When Ho2InNi2 (Cmmm) is calculated with r2SCAN, the imaginary part of the interband dielectric function at 0.5 eV is 66, the imaginary part of the interband dielectric function at 0.75 eV is 46, the imaginary part of the interband dielectric function at 1 eV is 28, the imaginary part of the interband dielectric function at 1.25 eV is 23, the imaginary part of the interband dielectric function at 1.5 eV is 23 and the imaginary part of the interband dielectric function at 2 eV is 15. When La3NiPd2Sn3 (P-62m) is calculated with r2SCAN, the imaginary part of the interband dielectric function at 0.5 eV is 16, the imaginary part of the interband dielectric function at 0.75 eV is 52, the imaginary part of the interband dielectric function at 1 eV is 37, the imaginary part of the interband dielectric function at 1.25 eV is 25, the imaginary part of the interband dielectric function at 1.5 eV is 29 and the imaginary part of the interband dielectric function at 2 eV is 19. When Al2Ca2Cu3 (C2/m) is calculated with r2SCAN, the imaginary part of the interband dielectric function at 3 eV is 7.1 and the imaginary part of the interband dielectric function at 5 eV is 5.1. We ran r2SCAN on HfYZn4 (Pmmm) and found that its imaginary part of the interband dielectric function at 0.5 eV is 72, its imaginary part of the interband dielectric function at 0.75 eV is 24, its imaginary part of the interband dielectric function at 1 eV is 18, its imaginary part of the interband dielectric function at 1.25 eV is 22, its imaginary part of the interband dielectric function at 1.5 eV is 21 and its imaginary part of the interband dielectric function at 2 eV is 14. We ran r2SCAN on YMg2Ag2 (P-3m1) and found that its imaginary part of the interband dielectric function at 0.5 eV is 21, its imaginary part of the interband dielectric function at 0.75 eV is 16, its imaginary part of the interband dielectric function at 1 eV is 24, its imaginary part of the interband dielectric function at 1.25 eV is 23, its imaginary part of the interband dielectric function at 1.5 eV is 18 and its imaginary part of the interband dielectric function at 2 eV is 15. When CaPd5Sn3 (Cmcm) is calculated with r2SCAN, the imaginary part of the interband dielectric function at 3 eV is 7.8 and the imaginary part of the interband dielectric function at 5 eV is 4.9. When Ir2YZr3 (Pmc21) is calculated with r2SCAN, the imaginary part of the interband dielectric function at 3 eV is 14 and the imaginary part of the interband dielectric function at 5 eV is 12. We ran r2SCAN on B2CaNiRu (I-4m2) and found that its imaginary part of the interband dielectric function at 0.5 eV is 18, its imaginary part of the interband dielectric function at 0.75 eV is 32, its imaginary part of the interband dielectric function at 1 eV is 43, its imaginary part of the interband dielectric function at 1.25 eV is 26, its imaginary part of the interband dielectric function at 1.5 eV is 24 and its imaginary part of the interband dielectric function at 2 eV is 14. We ran r2SCAN on Ag2Ba3Mg9 (Immm) and found that its imaginary part of the interband dielectric function at 0.5 eV is 94, its imaginary part of the interband dielectric function at 0.75 eV is 70, its imaginary part of the interband dielectric function at 1 eV is 35, its imaginary part of the interband dielectric function at 1.25 eV is 24, its imaginary part of the interband dielectric function at 1.5 eV is 17 and its imaginary part of the interband dielectric function at 2 eV is 9.7. When MnFeIrAl (F-43m) is calculated with r2SCAN, the imaginary part of the interband dielectric function at 0.5 eV is 51, the imaginary part of the interband dielectric function at 0.75 eV is 41, the imaginary part of the interband dielectric function at 1 eV is 28, the imaginary part of the interband dielectric function at 1.25 eV is 21, the imaginary part of the interband dielectric function at 1.5 eV is 20 and the imaginary part of the interband dielectric function at 2 eV is 23. When Ag5Se5Sn (C2/m) is calculated with r2SCAN, the imaginary part of the interband dielectric function at 3 eV is 8.7 and the imaginary part of the interband dielectric function at 5 eV is 8.3. When Pd2SrY (P4/mmm) is calculated with r2SCAN, the imaginary part of the interband dielectric function at 3 eV is 6.0 and the imaginary part of the interband dielectric function at 5 eV is 6.2. We ran r2SCAN on C3GaNb2Ti2 (P63/mmc) and found that its imaginary part of the interband dielectric function at 3 eV is 13 and its imaginary part of the interband dielectric function at 5 eV is 11. When Pd4Sn2Ti3 (P-3m1) is calculated with r2SCAN, the imaginary part of the interband dielectric function at 3 eV is 15 and the imaginary part of the interband dielectric function at 5 eV is 9.2. When AlSr2Zn5 (Cmcm) is calculated with r2SCAN, the imaginary part of the interband dielectric function at 3 eV is 8.5 and the imaginary part of the interband dielectric function at 5 eV is 3.8. We ran r2SCAN on Ca2Cu4Mg (I4/mcm) and found that its imaginary part of the interband dielectric function at 3 eV is 5.6 and its imaginary part of the interband dielectric function at 5 eV is 3.6.